InAlGe2 [P4/mmm], on the lattice of InAlSn2
functional: HSE06
remark: doubtful: it relaxed to a cell whose proportions differ from the given one's by over 8%; without LO-TO splitting
highest optical phonon frequency at Γ: 215 cm^-1